Computed values

| Crystal | Case | Theory | Remark | Thermochemical reaction threshold ΔE(0 K) [eV] |
|---|---|---|---|---|
| the gas-phase dissociative ionization e⁻ + AlMe2(CH2tBu) → AlMe2⁺ + CH2tBu + 2 e⁻ | - | B2GP-PLYP-D3(BJ)//ωB97X-D3(BJ) | not checked against measurements | 9.42 |
| gas-phase dissociative ionization e⁻ + Mo(iPrCp)H2 → MoH2 + iPrCp⁺ (rearranged) + 2 e⁻ | - | B2GP-PLYP-D3(BJ)//ωB97X-D3(BJ) | not checked against measurements | 10.68 |
| the gas-phase dissociative electron attachment e⁻ + Se(iPr)Cl → SeCl + iPr⁻ | - | ωB97M-V//ωB97X-D3(BJ) | not checked against measurements | 2.81 |
| gas-phase dissociative ionization e⁻ + SnCl4(thf) → SnCl4 + THF⁺ + 2 e⁻ | thf: tetrahydrofuran | r²SCAN-D4//ωB97X-D3(BJ) | not checked against measurements | 9.47 |
| gas-phase dissociative ionization e⁻ + Pd(hfac)2 → Pd(hfac) + hfac⁺ (rearranged) + 2 e⁻ | hfac: hexafluoroacetylacetonato | B2GP-PLYP-D3(BJ)//ωB97X-D3(BJ) | not checked against measurements | 13.64 |
| gas-phase ion-pair formation e⁻ + BCl2(OPh) → BCl(OPh)⁺ + Cl⁻ + e⁻ | - | PBE0-D3(BJ)//ωB97X-D3(BJ) | not checked against measurements | 8.15 |
| gas-phase reaction e + B2(OH)4 → HOB(OH)B(O)OH + H⁺ + 2e | parent molecule: tetrahydroxydiboron | B2GP-PLYP-D3(BJ)//ωB97X-D3(BJ) | not checked against measurements | 18.15 |
| the gas-phase dissociative ionization e⁻ + Sc(OMe)2 → Sc(OMe)⁺ + OCH3 + 2 e⁻ | - | CCSD(T)//ωB97X-D3(BJ) | not checked against measurements | 11.18 |
| dissociative electron attachment to gas-phase WSF4 yielding F⁻ and WSF3 | - | r²SCAN-D4//ωB97X-D3(BJ) | not checked against measurements | 2.32 |
| gas-phase dissociative ionization e⁻ + SnMe(NMe2)3 → SnMe(NMe2)2 + NMe2⁺ + 2 e⁻ | - | PBE0-D3(BJ)//ωB97X-D3(BJ) | not checked against measurements; a ground state's spin is unsure; the ion is taken intact, though it has a lower isomer | 11.03 |
| gas-phase ion-pair formation e⁻ + GaBr3(py) → GaBr3⁻ + pyridine⁺ + e⁻ | py: pyridine | r²SCAN-D4//ωB97X-D3(BJ) | not checked against measurements | 8.11 |
| the gas-phase dissociative ionization e⁻ + RhCl(CO)3 → Rh(CO)3 + Cl⁺ + 2 e⁻ | - | r²SCAN-D4//ωB97X-D3(BJ) | not checked against measurements | 16.67 |
| gas-phase dissociative electron attachment e⁻ + NiCl2(cod) → NiCl(cod)⁻ (rearranged) + Cl | cod: 1,5-cyclooctadiene | ωB97M-V//ωB97X-D3(BJ) | not checked against measurements; the double hybrid and the other functionals disagree | 2.16 |
| Br-atom loss on electron ionization of gaseous SiHFBrI (products: SiHFI⁺ + Br + 2 e⁻) | - | ωB97M-V//ωB97X-D3(BJ) | not checked against measurements | 11.63 |
| gas-phase ion-pair formation e⁻ + SiCl3(dmae) → SiCl3⁻ + dmae⁺ (rearranged) + e⁻ | dmae: 2-dimethylaminoethoxo | PBE0-D3(BJ)//ωB97X-D3(BJ) | not checked against measurements | 6.96 |
| the gas-phase dissociative electron attachment e⁻ + SnH2F → SnH2 + F⁻ | - | PBE0-D3(BJ)//ωB97X-D3(BJ) | not checked against measurements | 0.62 |
| gas-phase dissociative electron attachment e⁻ + SiCl3(OtBu) → SiCl3 + OtBu⁻ | - | ωB97M-V//ωB97X-D3(BJ) | not checked against measurements | 3.36 |
| gas-phase ion-pair dissociation e⁻ + AlI3 → AlI2⁺ + I⁻ + e⁻ | - | CCSD(T)//ωB97X-D3(BJ) | not checked against measurements | 7.52 |
| the gas-phase ion-pair formation e⁻ + CF3CF=CHF → CHFCFCF2⁺ + F⁻ + e⁻ | parent molecule: (Z)-1,2,3,3,3-pentafluoropropene | ωB97M-V//ωB97X-D3(BJ) | not checked against measurements | 9.59 |
| gas-phase ion-pair formation e⁻ + SnMe3(CH2tBu) → SnMe3⁻ + CH2tBu⁺ (rearranged) + e⁻ | - | ωB97M-V//ωB97X-D3(BJ) | not checked against measurements | 7.72 |
| gas-phase dissociative electron attachment e⁻ + TMCTS → C3H13O4Si4 (SMILES C[SiH]1O[SiH]O[SiH](C)O[SiH](C)O1) + CH3⁻ | parent molecule: 2,4,6,8-tetramethylcyclotetrasiloxane | ωB97M-V//ωB97X-D3(BJ) | not checked against measurements | 4.08 |
| the gas-phase ion-pair formation e⁻ + RuCpH → RuH⁺ + Cp⁻ + e⁻ | - | PBE0-D3(BJ)//ωB97X-D3(BJ) | not checked against measurements; a ground state's spin is unsure | 10.13 |
| gas-phase dissociative ionization e⁻ + MoCp(CO)2(NO) → MoCp(CO)2 + NO⁺ + 2 e⁻ | - | r²SCAN-D4//ωB97X-D3(BJ) | not checked against measurements | 13.37 |
| gas-phase ion-pair formation e⁻ + AlMeCl2 → AlCl2⁻ + CH3⁺ + e⁻ | - | CCSD(T)//ωB97X-D3(BJ) | not checked against measurements | 11.04 |